First-principles data

DFT (LDA) predicts that chromium sulfide chloride (space group P3m1) has a V/N of 18 Å³ per atom.
DFT-r2SCAN gives In incorporated on the Sn sublattice (InSn) in Ni3Sn-type Mn₃Sn (substitution level 1/6) (remark: doubtful: the cell may not be fully relaxed) a N(E) within ~0.4 eV of EF of 0.743 states/eV per atom, a spin polarization around the Fermi energy of -44.95 %, a net spin magnetization integrated over the cell of 65.24 μ_B and a highest spin moment of any atom of 3.735 μ_B.
AM05 predicts that AsGa₄NP₂ (space group Pmm2) has a calculated maximum bandgap in the neighbourhood of the Fermi energy of 0.242 eV and a calculated energy gap between occupied and unoccupied states of 0.242 eV.
PET-OMat-S (machine-learned potential) predicts that Au₂BiIn₂Sn (space group R3m) has a softest optical mode frequency at q = 0 (negative if unstable) of 22.97 cm^-1.
DFT-PBEsol gives In₂MnO₈Te (space group Cmmm) a V/N of 12 Å³ per atom.
DSH predicts that F incorporated on the O sublattice (FO) (site 1 of 3) in CsNbO₈P₂ (space group C2/m) (substitution level 1/24) has a calculated maximum bandgap in the neighbourhood of the Fermi energy of 3.779 eV, a calculated energy gap between occupied and unoccupied states of 2.200 eV, a net spin magnetization integrated over the cell of 1 μ_B and a highest spin moment of any atom of 0.501 μ_B.
r2SCAN+D3(BJ)-ATM predicts that Sc substituting for Sr (8-fold site) in SrHfO3 (space group Cmcm) (1 in 8) has a net spin magnetization integrated over the cell of 1 μ_B and a highest spin moment of any atom of 0.592 μ_B.
r2SCAN+rVV10 predicts that the GaNiTa (101̄0) surface (space group P6̄2m) (5.4 Å thick film) has a specific surface energy of 3.1 J/m2.
DFT-PBEsol predicts that a neutral Y vacancy (site 4 of 4) in Y8CoIn3 (space group P63mc) (24-atom cell, from the pure elements) has an energy of formation of 2.2 eV.
DFT-PBEsol predicts that ErSiTi (space group P4/nmm) has a V/N of 20 Å³ per atom.
DFT-PBEsol predicts that Ni₆S₂Si (space group I4mm) has a stiffness matrix element C33 of 284.4 GPa, a stiffness matrix element C44 of 71.53 GPa, a Poisson's ratio (Hill) of 0.317, a longitudinal wave speed cL in a polycrystal of 6.196 km/s, a speed of sound (shear waves, polycrystal) of 3.209 km/s and a Debye temperature from elastic constants of 470.3 K.
PET-OMat-S (machine-learned potential) gives a neutral Si vacancy (next to 8 Mo and 2 Si) in TaMo4Si3 (space group C2/c) (32-atom cell, from the pure elements) an energy of formation of 2.5 eV.
DFT-HSE06 predicts that the FeZn₂ (001) surface (space group Cmcm) (4.2 Å thick film) has a calculated VBM–CBM gap of 0.0 eV.
MACE-MPA-0 (machine-learned potential) predicts that Te substituting for As in BaGe2As2 (space group P42mc) (1 in 16) has a substitution energy of -0.3 eV.
mBJ gives P incorporated on the Be sublattice (PBe) in zinc blende beryllium selenide (space group F4̄3m) (substitution level 1/27) a net spin magnetization integrated over the cell of 1 μ_B and a highest spin moment of any atom of 0.291 μ_B.
DFT-r2SCAN predicts that the BaCa (100) surface (space group P4/nmm) (7.0 Å thick film) has a N(E) within ~0.2 eV of EF of 1.395 states/eV per atom.
vdW-DF2 predicts that the (11-20) surface of MoGeO2 (space group R-3m) (5.6 Å film) (remark: doubtful: it includes the strain energy of another functional's geometry) has a specific surface energy of 0.7 J/m2.
DFT-HSE06 predicts that the AlBiTe₃ (110) surface (space group P2₁/m) (11.1 Å thick film) has a calculated VBM–CBM gap of 1.7 eV.
DFT-HSE06 gives the (100) surface of SrMg2AuGa (space group I4mm) (4.4 Å film) a work function of 2.9 eV.
DFT-HSE06 predicts that the AgCo₂F₈Ni (010) surface (space group Cmmm) (10.2 Å thick film) (remark: not the ground state) has a highest spin moment of any atom of 3.037 μ_B.
N12 predicts that the HfN₅Ti₂Zr₂ (110) surface (space group I4mm) (4.4 Å thick film) has a work function of 2.2 eV.
HISS predicts that a neutral Mn-on-Co antisite (next to 4 B, 7 Co and 4 Mn) in MnCo3B2 (space group Fmm2) (36-atom cell) has a N(E) within ~0.4 eV of EF of 0.159 states/eV per atom, a spin polarization around the Fermi energy of -1.88 %, a net spin magnetization integrated over the cell of 46.31 μ_B and a highest spin moment of any atom of 3.482 μ_B.
DFT-r2SCAN gives the B₂BaIr₂ (101) surface (space group I4/mmm) (3.7 Å thick film) a work function of 4.3 eV.
SevenNet-l3i5+D3(BJ) (machine-learned potential) gives Cd₅Mg₄Se₈Te₂Zn (space group Cm) an E_form of -0.7 eV/atom.
r2SCAN+D3(BJ) predicts that a sheet of Ga4Se3S (space group C2/m) (2 layers) has an electron affinity (EA) of 3.8 eV.
DFT-r2SCAN predicts that Mn substituting for Ta in M-type LuTaO4 (space group C2/c) (1 in 4) has a net spin magnetization integrated over the cell of 2 μ_B and a highest spin moment of any atom of 1.642 μ_B.
DFT-PBEsol gives Si₃Yb₅ (space group P6₃/mcm) a softest optical mode frequency at q = 0 (negative if unstable) of 19.75 cm^-1.
MACE-MPA-0 (machine-learned potential) predicts that the (100) surface of Y2NBi (space group P4/nmm) (6.8 Å film) has a specific surface energy of 1.0 J/m2.
DFT (LDA) gives the Cr₆PtRh₅ (001) surface (space group Immm) (5.6 Å thick film) (remark: doubtful: the cells may be in different spin or electronic states, so their differences needn't come from the stated change) a highest spin moment of any atom of 2.659 μ_B.
DFT-r2SCAN gives Au incorporated on the Ge sublattice (AuGe) in a sheet of GaGeSbSe (substitution level 1/9) a calculated energy gap between occupied and unoccupied states of 0.000 eV.
SG4 predicts that neutral antisite Pd on the Ca sublattice (PdCa) in Ca₂PdPt₃Si₄ (space group C222) (30 atoms per supercell, pure elements as reference) (remark: doubtful: it includes the strain energy of another functional's geometry) has an energy of formation of 2.7 eV.
DFT-r2SCAN gives Se incorporated on the P sublattice (SeP) in BaP₂Pd₂Sr (space group P3̄m1) (substitution level 1/8) a N(E) within ~0.4 eV of EF of 0.495 states/eV per atom.